Q: What does RPBE give for Rh self-diffusion along the coincidence interface of Rh(111) with Si-terminated 3C-SiC(111) (matched at 4:3 surface cells, rotated by 30°, SiC strained by 0.7% and 0.7%) (remark: the same calculation in r2SCAN missed its lab check; an idealized interface; may depend on the cell's width)?
A: The migration barrier of the Rh self-interstitial (along [-101]) is 0.98 eV and the migration barrier of the Rh self-interstitial (along [1-21]) is 0.98 eV.